diamond cubic Si (Fd-3m), S on Si's site next to interstitial O, charge +1, spin 1/2, about C1 symmetry, nucleus: S with 3 Si at 2.26 to 2.36 Å, part of the defect, 2.93 Å from the atom with the most spin
functional: DD-PBE0 on HSE06 geometries
remark: the isotropic part lacks core polarization
³³S hfcc a_iso: 134 MHz
dipolar part T of the ³³S hyperfine tensor (A∥ = A_iso + 2T): 1.23 MHz